transition-state theory on PBEsol with r²SCAN+rVV10's prefactor run on lone Zr ad-atom on Al(111) (remark: the same calculation in r2SCAN+rVV10 missed its lab check on barriers; only a scale, as the barrier is under 3 kT) finished: adatom hop rate per path along the easy diffusion direction at 400 °C = 1.4e+11 s⁻¹
transition-state theory on PBEsol with r²SCAN+rVV10's prefactor run on a single Pb adatom on Au(100) (remark: the same calculation in r2SCAN+rVV10 missed its lab check on barriers) finished: adatom hop rate per path along the easy diffusion direction at 25 °C = 28 s⁻¹, adatom hop rate per path along the easy diffusion direction at 100 °C = 4000 s⁻¹, adatom hop rate per path along the easy diffusion direction at 250 °C = 1.1e+06 s⁻¹, adatom hop rate per path along the easy diffusion direction at 400 °C = 2.6e+07 s⁻¹
transition-state theory on RPBE with r²SCAN+rVV10's prefactor run on individual aluminum atom adsorbed on the (110) surface of tungsten under an equibiaxial compressive strain of 3% (remark: not checked against measurements) finished: adatom hop rate per path along the easy diffusion direction at 25 °C = 23000 s⁻¹, adatom hop rate per path along the easy diffusion direction at 100 °C = 1.1e+06 s⁻¹, adatom hop rate per path along the easy diffusion direction at 250 °C = 9.4e+07 s⁻¹, adatom hop rate per path along the easy diffusion direction at 400 °C = 1.1e+09 s⁻¹
transition-state theory on r²SCAN+rVV10 run on a single Pd adatom on Ta(100) (remark: this method missed its lab check on barriers) finished: adatom hop rate per path along the easy diffusion direction at 25 °C = 8.3e-09 s⁻¹, adatom hop rate per path along the easy diffusion direction at 100 °C = 0.00011 s⁻¹, adatom hop rate per path along the easy diffusion direction at 250 °C = 5.3 s⁻¹, adatom hop rate per path along the easy diffusion direction at 400 °C = 2100 s⁻¹
transition-state theory on rev-vdW-DF2 run on single Re adatom on bare α-quartz SiO2(0001), closed by siloxane bridges (remark: the same calculation in r2SCAN+rVV10 missed its lab check on barriers; the search for paths was incomplete; the adatom is metastable, as it's lower once it enters or rearranges the surface; a saddle lies slightly off the traced path; the prefactor is assumed, and may be tenfold off; only a scale, as the barrier is under 3 kT) finished: adatom hop rate per path along the easy diffusion direction at 25 °C = 2.3e+12 s⁻¹, adatom hop rate per path along the easy diffusion direction at 100 °C = 3.5e+12 s⁻¹, adatom hop rate per path along the easy diffusion direction at 250 °C = 6.1e+12 s⁻¹, adatom hop rate per path along the easy diffusion direction at 400 °C = 9e+12 s⁻¹
transition-state theory on r²SCAN+rVV10 run on single Hf adatom on 1L h-BN (remark: this method missed its lab check on barriers; only a scale, as the barrier is under 3 kT) finished: adatom hop rate per path along the easy diffusion direction at 400 °C = 1.3e+11 s⁻¹
transition-state theory on rev-vdW-DF2 with r²SCAN+rVV10's prefactor run on isolated Ag atom adsorbed on 1L-WSe2 at +3% biaxial strain (remark: the same calculation in r2SCAN+rVV10 missed its lab check on barriers; only a scale, as the barrier is under 3 kT) finished: adatom hop rate per path along the easy diffusion direction at 25 °C = 7.8e+10 s⁻¹, adatom hop rate per path along the easy diffusion direction at 100 °C = 1.3e+11 s⁻¹, adatom hop rate per path along the easy diffusion direction at 250 °C = 2.2e+11 s⁻¹, adatom hop rate per path along the easy diffusion direction at 400 °C = 3e+11 s⁻¹
transition-state theory on PBEsol with r²SCAN+rVV10's prefactor run on isolated In adatom on H-covered Si(111) (H bound 1:1 to the top-layer Si atoms) (remark: the same calculation in r2SCAN+rVV10 missed its lab check on barriers) finished: adatom hop rate per path along the easy diffusion direction at 25 °C = 8.9e+09 s⁻¹, adatom hop rate per path along the easy diffusion direction at 100 °C = 2.2e+10 s⁻¹
transition-state theory on PBEsol with r²SCAN+rVV10's prefactor run on single Hf adatom on a MoTe2 monolayer (remark: the same calculation in r2SCAN+rVV10 missed its lab check on barriers; a closer site of lower spin may have been missed; the adatom is metastable, as it's lower once it enters or rearranges the surface) finished: adatom hop rate per path along the easy diffusion direction at 25 °C = 12 s⁻¹, adatom hop rate per path along the easy diffusion direction at 100 °C = 2400 s⁻¹, adatom hop rate per path along the easy diffusion direction at 250 °C = 980000 s⁻¹, adatom hop rate per path along the easy diffusion direction at 400 °C = 2.8e+07 s⁻¹
transition-state theory on RPBE with r²SCAN+rVV10's prefactor run on lone V ad-atom on Cu(100) (remark: the same calculation in r2SCAN+rVV10 missed its lab check on barriers) finished: adatom hop rate per path along the easy diffusion direction at 25 °C = 75000 s⁻¹, adatom hop rate per path along the easy diffusion direction at 100 °C = 2.6e+06 s⁻¹, adatom hop rate per path along the easy diffusion direction at 250 °C = 1.4e+08 s⁻¹, adatom hop rate per path along the easy diffusion direction at 400 °C = 1.4e+09 s⁻¹
transition-state theory on rev-vdW-DF2 with r²SCAN+rVV10's prefactor run on a single Fe adatom on bare β-Si3N4(0001) (remark: the same calculation in r2SCAN+rVV10 missed its lab check on barriers; the surface is metastable, as it has a lower form) finished: adatom hop rate per path along the easy diffusion direction at 25 °C = 7.2e-17 s⁻¹, adatom hop rate per path along the easy diffusion direction at 100 °C = 4.2e-11 s⁻¹, adatom hop rate per path along the easy diffusion direction at 250 °C = 0.00016 s⁻¹, adatom hop rate per path along the easy diffusion direction at 400 °C = 0.70 s⁻¹
transition-state theory on PBEsol with r²SCAN+rVV10's prefactor run on isolated Ti atom adsorbed on 1L-WS2 at +1.5% biaxial strain (remark: the same calculation in r2SCAN+rVV10 missed its lab check on barriers) finished: adatom hop rate per path along the easy diffusion direction at 25 °C = 140 s⁻¹, adatom hop rate per path along the easy diffusion direction at 100 °C = 22000 s⁻¹, adatom hop rate per path along the easy diffusion direction at 250 °C = 7.4e+06 s⁻¹, adatom hop rate per path along the easy diffusion direction at 400 °C = 1.8e+08 s⁻¹
transition-state theory on HSE06//r²SCAN+rVV10 with r²SCAN+rVV10's prefactor run on one aluminum atom adsorbed on a 1T-phase HfS2 monolayer (remark: the same calculation in r2SCAN+rVV10 missed its lab check on barriers; the program warned about an electronic state; may depend on the cell and k-mesh; only a scale, as the barrier is under 3 kT) finished: adatom hop rate per path along the easy diffusion direction at 400 °C = 2.6e+11 s⁻¹
transition-state theory on RPBE with PBEsol's prefactor run on lone Mn ad-atom on Ti(0001) (remark: the same calculation in r2SCAN+rVV10 missed its lab check on barriers; functionals disagree on its spin; only a scale, as the barrier is under 3 kT) finished: adatom hop rate per path along the easy diffusion direction at 25 °C = 2.5e+12 s⁻¹, adatom hop rate per path along the easy diffusion direction at 100 °C = 2.8e+12 s⁻¹, adatom hop rate per path along the easy diffusion direction at 250 °C = 3.4e+12 s⁻¹, adatom hop rate per path along the easy diffusion direction at 400 °C = 3.7e+12 s⁻¹
transition-state theory on PBEsol with r²SCAN+rVV10's prefactor run on individual nickel atom adsorbed on the (110) surface of molybdenum under an equibiaxial compressive strain of 1.5% (remark: not checked against measurements) finished: adatom hop rate per path along the easy diffusion direction at 25 °C = 55000 s⁻¹, adatom hop rate per path along the easy diffusion direction at 100 °C = 1.7e+06 s⁻¹, adatom hop rate per path along the easy diffusion direction at 250 °C = 8.8e+07 s⁻¹, adatom hop rate per path along the easy diffusion direction at 400 °C = 7.8e+08 s⁻¹
transition-state theory on rev-vdW-DF2 with r²SCAN+rVV10's prefactor run on a single Na adatom on TiN(111), with a full layer of O in the places of the next N (remark: the same calculation in r2SCAN+rVV10 missed its lab check on barriers; an idealized termination) finished: adatom hop rate per path along the easy diffusion direction at 25 °C = 1.9e+10 s⁻¹, adatom hop rate per path along the easy diffusion direction at 100 °C = 5.3e+10 s⁻¹
transition-state theory on r²SCAN+rVV10 run on a single Y adatom on Ag(111) (remark: this method missed its lab check on barriers; only a scale, as the barrier is under 3 kT) finished: adatom hop rate per path along the easy diffusion direction at 25 °C = 7.2e+11 s⁻¹, adatom hop rate per path along the easy diffusion direction at 100 °C = 8.4e+11 s⁻¹, adatom hop rate per path along the easy diffusion direction at 250 °C = 1e+12 s⁻¹, adatom hop rate per path along the easy diffusion direction at 400 °C = 1.1e+12 s⁻¹
transition-state theory on RPBE with r²SCAN+rVV10's prefactor run on single Pt adatom on Pt(111) at an N coverage of 0.25 ML (remark: not checked against measurements; the added element's arrangement is assumed) finished: adatom hop rate per path along the easy diffusion direction at 25 °C = 6.2e+07 s⁻¹, adatom hop rate per path along the easy diffusion direction at 100 °C = 5.5e+08 s⁻¹, adatom hop rate per path along the easy diffusion direction at 250 °C = 6.6e+09 s⁻¹, adatom hop rate per path along the easy diffusion direction at 400 °C = 2.6e+10 s⁻¹
transition-state theory on PBEsol run on a single W adatom on two layers of pseudomorphic Ru on Rh(111) (remark: not checked against measurements; the added element's arrangement is assumed) finished: adatom hop rate per path along the easy diffusion direction at 25 °C = 31 s⁻¹, adatom hop rate per path along the easy diffusion direction at 100 °C = 4700 s⁻¹, adatom hop rate per path along the easy diffusion direction at 250 °C = 1.5e+06 s⁻¹, adatom hop rate per path along the easy diffusion direction at 400 °C = 3.6e+07 s⁻¹
transition-state theory on RPBE with PBEsol's prefactor run on lone O ad-atom on Ru(10-10) (remark: the same calculation in r2SCAN+rVV10 missed its lab check on barriers; the slab's magnetism may be an artefact) finished: adatom hop rate per path along the easy diffusion direction at 25 °C = 750000 s⁻¹, adatom hop rate per path along the easy diffusion direction at 100 °C = 1.9e+07 s⁻¹, adatom hop rate per path along the easy diffusion direction at 250 °C = 7.9e+08 s⁻¹, adatom hop rate per path along the easy diffusion direction at 400 °C = 6.2e+09 s⁻¹
transition-state theory on PBEsol with r²SCAN+rVV10's prefactor run on lone Pd ad-atom on Ir(111) (remark: the same calculation in r2SCAN+rVV10 missed its lab check on barriers) finished: adatom hop rate per path along the easy diffusion direction at 25 °C = 1.1e+09 s⁻¹, adatom hop rate per path along the easy diffusion direction at 100 °C = 5.1e+09 s⁻¹, adatom hop rate per path along the easy diffusion direction at 250 °C = 2.8e+10 s⁻¹, adatom hop rate per path along the easy diffusion direction at 400 °C = 7e+10 s⁻¹
transition-state theory on PBEsol run on a single Ru adatom on monolayer MoSe2 (remark: the same calculation in r2SCAN+rVV10 missed its lab check on barriers; the prefactor is assumed, and may be tenfold off) finished: adatom hop rate per path along the easy diffusion direction at 25 °C = 8.9e-08 s⁻¹, adatom hop rate per path along the easy diffusion direction at 100 °C = 0.0011 s⁻¹, adatom hop rate per path along the easy diffusion direction at 250 °C = 53 s⁻¹, adatom hop rate per path along the easy diffusion direction at 400 °C = 23000 s⁻¹
transition-state theory on r²SCAN+rVV10 run on Ge adatom on bare ZrN(100) (remark: this method missed its lab check on barriers; the program warned about an electronic state) finished: adatom hop rate per path along the easy diffusion direction at 25 °C = 7.1e-17 s⁻¹, adatom hop rate per path along the easy diffusion direction at 100 °C = 4.3e-11 s⁻¹, adatom hop rate per path along the easy diffusion direction at 250 °C = 0.00017 s⁻¹, adatom hop rate per path along the easy diffusion direction at 400 °C = 0.75 s⁻¹
transition-state theory on HSE06//r²SCAN+rVV10 with r²SCAN+rVV10's prefactor run on isolated Ti atom adsorbed on 1L-MoS2 at +3% biaxial strain (remark: the same calculation in r2SCAN+rVV10 missed its lab check on barriers; the program warned about an electronic state; may depend on the cell and k-mesh; functionals disagree on its spin) finished: adatom hop rate per path along the easy diffusion direction at 25 °C = 810000 s⁻¹, adatom hop rate per path along the easy diffusion direction at 100 °C = 1.8e+07 s⁻¹, adatom hop rate per path along the easy diffusion direction at 250 °C = 6.5e+08 s⁻¹, adatom hop rate per path along the easy diffusion direction at 400 °C = 4.7e+09 s⁻¹